DFT results

Compound & Case & Method & Remark & Result \\
\hline
amorphous In-Zn oxide (In:Zn = 2:1) & nearest metal to an H on metal at an O vacancy holding one H (charge +1) & r2SCAN meta-GGA & such values missed their lab check, which had only other elements; a learned potential made the glass; some sites aren't minima in HSE06; some sites include a lasting rearrangement of the glass & ¹¹⁵In NMR quadrupolar coupling magnitude abs(C_Q), averaged over 17 In sites 203 MHz; lowest absolute value of C_Q(¹¹⁵In) across 17 sites occupied by indium 117 MHz; ¹¹⁵In C_Q magnitude (max. of 17 In sites) 352 MHz; 1σ width of the distribution of indium-115 quadrupolar coupling (C_Q) magnitudes over 17 In sites 58 MHz; size of the quadrupole coupling C_Q of ¹¹⁵In, mean over the 12 sites where it's bonded to 4 O and 1 H 194 MHz; size of the quadrupole coupling C_Q of ¹¹⁵In, mean over the 5 sites where it's bonded to 5 O and 1 H 224 MHz \\
non-crystalline In-Ga oxide of metal composition In:Ga = 1:1 & nearest metal to an H on metal at an O vacancy holding one H (charge -1; with two electrons trapped on metals) & LAK on r2SCAN geometries & such values missed their lab check, which had only other elements; a learned potential made the glass; most sites may ionize in a larger cell; some sites aren't minima in HSE06; most sites are probably less stable than at charge +1 & ¹¹⁵In NMR quadrupolar coupling magnitude abs(C_Q), averaged over 12 In sites 273 MHz; lowest absolute value of C_Q(¹¹⁵In) across 12 sites occupied by indium 112 MHz; ¹¹⁵In C_Q magnitude (max. of 12 In sites) 437 MHz; 1σ width of the distribution of indium-115 quadrupolar coupling (C_Q) magnitudes over 12 In sites 100 MHz; size of the quadrupole coupling C_Q of ¹¹⁵In, mean over the 9 sites where it's bonded to 4 O and 1 H 297 MHz; size of the quadrupole coupling C_Q of ¹¹⁵In, mean over the 3 sites where it's bonded to 5 O and 1 H 199 MHz \\